Calculated properties

[DD-PBE0 on HSE06 geometries] ferroelectric orthorhombic hafnium(IV) oxide, Ti_Hf defect, charge +1, spin 1/2, about C1 symmetry, nucleus: Ti with 7 O at 1.89 to 2.26 Å, part of the defect, 2.14 Å from the atom with the most spin (remark: a lower, rearranged state exists; the electron may be partly the host's own): N↑ − N↓ in the atom's Voronoi cell = -0.037 electrons